the reaction H2* → 2 H* on Si-terminated TiSi(210) (axes b < c < a)
functional: harmonic transition-state theory on rev-vdW-DF2
remark: this method missed its lab check on barriers
log10 of the forward rate constant in s⁻¹ (200 °C): 7.4
log10 of the forward rate constant in s⁻¹ (300 °C): 8.4
log10 of the forward rate constant in s⁻¹ (400 °C): 9.1
log10 of the backward rate constant in s⁻¹ (300 °C, per site at unit coverages): 7.6
log10 of the reaction probability per collision from the gas (300 °C): -3.5

elemental silicon, B_Si-Ga_Si complex, charge -1, spin 1/2, about C3v symmetry, nucleus: Si with 4 Si at 2.36 to 2.40 Å, 3.63 Å from the atom with the most spin, mean of 3 alike
functional: DFT-HSE06
remark: probably depends on the cell's size; the isotropic part lacks core polarization
isotropic ²⁹Si hyperfine coupling a: -21.1 MHz
axial ²⁹Si hyperfine coupling b (A∥ = a + 2b): -6.41 MHz

methylated silica glass (SiCOH) with three Si atoms per methyl group (simulation cell Si30C10O55H30), one He atom, lowest-energy site in one cell, centered 2.98 Å from the nearest atom of the pristine glass, shortest contact He–O 2.99 Å
functional: r2SCAN+rVV10
remark: not checked against measurements; the glass is a bond-switching model
solution energy (from the free gas, negative if bound): -0.04 eV
zero-point correction to the solution energy: 0.02 eV

amorphous Si3N4, surface groups: 4.3 NH2/nm² + 4.3 NH/nm², reaction N-H* + Hf(MeCp)2Me2 → N-Hf(MeCp)2Me* + CH4 (Hf(MeCp)2Me2 = dimethylbis(methylcyclopentadienyl)hafnium) at a full inhibitor layer of acetic acid (bound by AcOH + NH2* → C2H3O2* + NH3; 4.3 per nm²), surface cell area 1.16 nm², p = 10 Pa
functional: transition-state theory on rev-vdW-DF2//r2SCAN+rVV10
remark: not checked against measurements; its edge-sharing tetrahedra may be unusually reactive; one patch of a glass that a learned potential made; the slab has a lower form; with estimated vibrations
log10 of the rate constant of the reaction from the adsorbed state in s⁻¹ (250 °C): -14.2

C adatom defect in free-standing monolayer phosphorene
functional: rev-vdW-DF2
most stable charge with Fermi level in mid gap: 0.00 e

In-Ga-Zn oxide (amorphous, 5:1:6 metal atomic ratio), O atom (bonded to 1 In and 3 Zn; 3.20 Å from the defect) at an O vacancy holding two H (charge +2; as one H on metal and a hydroxyl; the missing O was bonded to 2 In and 1 Ga; nearest metals Ga at 1.7 Å, In at 2.1 Å, Zn at 3.2 Å, In at 3.3 Å and Zn at 3.4 Å)
functional: LAK on r2SCAN geometries
remark: such values missed their lab check; a learned potential made the glass
quadrupole coupling C_Q of ¹⁷O: 3.16 MHz

amorphous SiO2 with 4.1 OH per nm², thiophene adsorbed, 1.45 nm² cell, gas at 10 Pa
functional: transition-state theory on HSE06-D3(BJ)//r2SCAN+rVV10
remark: not checked against measurements; one patch of a glass that a learned potential made; the reference surface relaxed to a lower form; the slab has a lower form
log10 of the equilibrium fractional coverage by the intact molecule, ignoring reactions (250 °C): -4.8

bare monoclinic HfO2(-111), band of the rock of CH3 bonded to Si (mixed with the antisymmetric Si-C stretch of CH3 bonded to Si; the 2nd highest in wavenumber of 3 such; 2 modes per cell) at the reacting site after the step SiMe3(NMe2) → SiMe3* + NMe2*, 1.3 nm² cell
functional: r2SCAN+rVV10
remark: not checked against measurements; the product may have lower forms
infrared intensity (per cell, field normal to the surface): 0.6 km/mol

SiGe:Sn (F-43m, N_Sn = 8.7×10²⁰ cm⁻³, 3.7% of Ge sites), atomically ordered alloy, neutral dopants on a regular lattice, r2SCAN cell of the dopant-free crystal, SOC off
functional: HSE06 on r2SCAN geometries
remark: not checked against measurements
dopant scattering potential for electrons (rms matrix element times cell volume, between states 1.07 Å⁻¹ apart and 0.12 eV from the band edge): 5 eV Å³

In-Ga-Zn oxide (amorphous, 5:1:3 metal atomic ratio), In atom (bonded to 6 O at 2.13 to 2.47 Å), defect-free, melt-quenched sample 4
functional: r2SCAN with semicore states
remark: such values missed their lab check, which had only other elements; a learned potential made the glass
quadrupole coupling C_Q of ¹¹⁵In: 246 MHz

monoclinic (P21/c) Hf0.5Zr0.5O2 with Si on 6.25% of the cation sites, stress-free, one quasi-random Hf15Zr15Si2O64 cell
functional: r2SCAN+rVV10
monoclinic angle: 99.5 degrees
volume per cation site: 34.53 Å³

interstitial H near the interface of Al2O3 on GaN(0001), 5.1 Å into the amorphous Al2O3 from interface 1, the Ga face, (0001), of GaN against Al2O3, bonded to 1 O at charge +1, bonded to 1 Al at charge -1
functional: TASK
remark: one site in one model; includes a wider rearrangement of the stack; the H stays a proton, with its electrons on the stack's own atoms; the same calculation in HSE06 missed its lab check
effective correlation energy U (charge 0): -4.07 eV

bare Co(0001) vs. a-SiO2 (4.1 OH/nm²), initial uptake of tricarbonyl(trimethylenemethane)ruthenium after the inhibitor ethanol (100 Pa; a full layer wherever it stays), precursor partial pressure 10 Pa
functional: transition-state theory on rev-vdW-DF2//r2SCAN+rVV10 (no better than guessing on published processes)
remark: this method missed its lab check on sticking probabilities; first steps on ideal surfaces, not a film's selectivity; one patch of a glass that a learned potential made; the limits are for a further step that takes 1 s or no time; the reference surface relaxed to a lower form; the slab has a lower form; this approach missed its lab check on selectivity; uptake on Co(0001) is rough
lower limit of log10 of the uptake rate on Co(0001) over that on SiO2 (250 °C): -8.8
lower limit of log10 of the uptake rate on Co(0001) over that on SiO2 (350 °C): -7.4
upper limit of log10 of the uptake rate on Co(0001) over that on SiO2 (250 °C): -6.5
upper limit of log10 of the uptake rate on Co(0001) over that on SiO2 (350 °C): -3.3

B substituting for Si at the (114)[1-10] symmetric tilt grain boundary in C11b MoSi2, substituting for Si 0.3 Å from the boundary plane, one solute atom per 0.81 nm²
functional: DFT-r2SCAN
remark: not checked against measurements
segregation energy from a substitutional site in bulk MoSi2 (negative if bound): -1.54 eV

Ru(EtCp)(dmpd) adsorbed on Ru(0001) precovered with 0.6 dmpd per nm², 1.59 nm² cell, dmpd: 2,4-dimethylpentadienyl
functional: rev-vdW-DF2
remark: this method missed its lab check on clean surfaces
adsorption energy (negative if bound): -1.23 eV

indium gallium zinc oxide (No. 10), N_i center, ordered-cation model, ground-state structure for each q
functional: DD-r2SCAN
remark: the supercell may bias an open shell's anisotropy; not checked against measurements
slope of the formation energy with tensile biaxial strain in the (001) plane (charge +2, Fermi level at the valence band top): 36 meV/%
slope of the formation energy with tensile strain under uniaxial stress along [100] (charge +2, Fermi level at the valence band top): -85 meV/%

aqueous-phase oxidation of SiHF2-H at the Si-H bond by the HO2⁻ anion, extra explicit H2O: 3, etchant: 1 mol/L, reaction type: multistep oxidation
functional: LC-ωPBE-D3(BJ)/SMD//B3LYP-D4
remark: this method missed its lab check; no saddle was found, so a constrained structure stands in for it
Gibbs energy of the first transition state relative to the separated reactants (Si-O forms and H transfer, 25 °C): 21.1 kJ/mol

4H-carborundum (No. 186), Se_C center, 4H, hexagonal carbon site, +2 charge state, defect density 1e20 cm⁻³, electron-phonon scattering neglected
functional: r2SCAN + T-matrix and Boltzmann transport
remark: this method missed its lab check on dopants that give free carriers; the defect's scattering is probably a little low
lattice thermal conductivity at 300 K (perpendicular to c): 185 W/(m K)
lattice thermal conductivity at 300 K (along c): 164 W/(m K)

XeF2 adsorbate on a bare m-ZrO2(-111) slab, intact molecule, surface coverage 0.75 nm^-2
functional: r2SCAN+rVV10
remark: not checked against measurements; at best metastable, as a reacted form is lower in r2SCAN+rVV10
adsorption energy (negative if bound): -0.90 eV

amorphous oxide of Ga and Zn in the atomic ratio 2:1, O atom (bonded to 2 Ga and 1 Zn; 2.43 Å from the defect) at an O vacancy (charge +2; the missing O was bonded to 3 Ga; nearest metals Ga at 2.0 Å, Ga at 2.2 Å, Ga at 2.4 Å, Zn at 3.1 Å and Ga at 3.1 Å)
functional: HSE06 on r2SCAN geometries
remark: such values missed their lab check; a learned potential made the glass; the sign means little, as η is near 1
quadrupole coupling C_Q of ¹⁷O: -5.95 MHz

the gas-phase ligand exchange SiH2Cl2 + Al(CH3)3 → SiHCl2CH3 + AlH(CH3)2
functional: transition-state theory with Eckart tunneling on PBE0-D3(BJ)//ωB97X-D3(BJ)
remark: not checked against measurements
log10 of the rate constant in cm³ molecule⁻¹ s⁻¹ (100 °C, high-pressure limit): -22.6
log10 of the rate constant in cm³ molecule⁻¹ s⁻¹ (200 °C, high-pressure limit): -21.0
log10 of the rate constant in cm³ molecule⁻¹ s⁻¹ (300 °C, high-pressure limit): -20.0
log10 of the rate constant in cm³ molecule⁻¹ s⁻¹ (400 °C, high-pressure limit): -19.2

bare anatase TiO2(101), reaction Ti(Me2amd)2* + H(Me2amd)(g) → Ti(Me2amd)3* + H* (on O) (Me2amd = N,N'-dimethylacetamidinate) at a top Ti atom (originally bonded to 5 O), 1.55 nm² cell
functional: RPBE//r2SCAN+rVV10
remark: not checked against measurements; a state may be metastable
reaction energy of the ligand's uptake: 0.70 eV

aqueous SiH3-Cl + H2O reaction (Si-Cl cleavage), in neat water with 3 additional explicit waters, associative route
functional: ωB97M-V/SMD//B3LYP-D4
remark: this method missed its lab check; no saddle was found, so a constrained structure stands in for it
electronic energy of the first transition state relative to the separated reactants (Si-O forms): -12.5 kJ/mol

interstitial O in amorphous In-Zn oxide (In:Zn = 5:1), at a site where it rests at charge 0 as a peroxide ion, with O bonded to In at 2.19 Å, In at 2.20 Å, In at 2.64 Å, and O bonded to In at 2.13 Å, In at 2.29 Å
functional: HISS
remark: a learned potential made the glass; not checked against measurements, and a related check on crystals missed; a single hole may be bound too weakly; one site in one model
transition level below conduction band (-1/-2): 1.11 eV
transition level above valence band (-1/-2): 1.69 eV